Pd on Si(111) was studied in r2SCAN, where its interface energy equals -4.49 J/m².
SiSe2(110) [Ibam] with a BaWO4(001) [I4_1/a] overlayer was studied in r2SCAN+rVV10 with HSE06 band edges, where its valence offset (film less substrate) equals -1.39 eV and its conduction offset (film less substrate) equals 2.17 eV.
Within r2SCAN with HSE06 band edges, ZnO(000-1) contacted by CoSn2 (remark: this method failed its lab check) is found to have an electron barrier of 0.22 eV and a hole barrier of 2.28 eV.
Within r2SCAN+rVV10, a NbN(10-12) [P-6m2]/Te(10-10) [P3_121] junction is found to have a shortest distance across of 2.72 Å and an interface dipole of -0.36 eV.
Within r2SCAN+rVV10 with dielectric-dependent hybrid r2SCAN band edges, CuGaS2(103) [I-42d] with a CuAlS2(103) [I-42d] overlayer, coincidence cell 4 (remark: not checked against measurements) is found to have a valence offset (film less substrate) of -0.40 eV and a conduction offset (film less substrate) of 0.74 eV.
W(110) on orthorhombic perovskite-structured CaTiO3(001) was studied in r2SCAN+rVV10, where its spacing equals 1.43 Å.
Within r2SCAN+rVV10 with HSE06 band edges, Ag2O(100) [Pn-3m] with a PrNbO4(110) [C2/c] overlayer (remark: 4f levels left out) is found to have a valence offset (film less substrate) of -1.57 eV and a conduction offset (film less substrate) of 2.64 eV.
Ti(0001) on anti-CdI2-structured Nb2C(0001) was studied in r2SCAN+rVV10 (remark: this method failed its lab check), where its work of separation equals 4.66 J/m² and its work of adhesion (at most twice the metal's surface energy) equals 4.66 J/m².
Within r2SCAN+rVV10 with HSE06 band edges, Bi2Se3O10(110) [C2/c] with a MoS2(0001) [P6_3/mmc] overlayer is found to have a valence offset (film less substrate) of 2.23 eV.
I-4 Ni3P(100) on P42/mnm MnO2(100) was studied in r2SCAN+rVV10 (remark: this method failed a lab check: work of separation), where its work of separation equals 2.41 J/m².
a largely disordered Ba electrode on ZrO2, with 4.5 O/nm² at the interface was studied in r2SCAN (remark: a learned potential made the glass; this method failed its lab check), where its effective work function equals 3.529 eV.
a Zr3Ni electrode on HfSiO4 was studied in r2SCAN (remark: a learned potential made the glass), where its work function of the parted electrode equals 3.273 eV and its unrelaxed work of separation equals 2.761 J/m².